Calculated properties

Ge₂STe [#9], neutral Te interstitial, 32-atom supercell
functional: r²SCAN
theoretical widest band gap in the vicinity of the Fermi level: 0.229 eV
theoretical E_LUMO − E_HOMO: 0.229 eV

SnSi₇Ge₈ [#115]
functional: rev-vdW-DF2
theoretical widest band gap in the vicinity of the Fermi level: 0.257 eV
theoretical E_LUMO − E_HOMO: 0.257 eV

LiCl₂ [#2], neutral Cl vacancy defect (1-fold site), 24-atom supercell
functional: GW (G₀W₀@HSE06)
remark: doubtful
theoretical widest band gap in the vicinity of the Fermi level: 4.667 eV

In6AlP7 [R3m], Pb substituting for In (site 2 of 6), 1 in 18
functional: HSE06
theoretical widest band gap in the vicinity of the Fermi level: 0.798 eV
theoretical E_LUMO − E_HOMO: 0.000 eV